First-principles data

When a H interstitial neighboring a H interstitial in BN (space group F-43m, #216) (charge +1, spin 1/2, about C3v symmetry, nucleus: B with 2 H at 1.31 to 1.42 Å and 3 N at 1.50 to 1.51 Å, 1.31 Å from the atom with the most spin) is calculated with r²SCAN on HSE06 geometries (remark: this charge is never the stable one), the nuclear quadrupole coupling constant of ¹¹B is 1.78 MHz and the net unpaired spin inside the atomic Voronoi polyhedron is 0.144 electrons.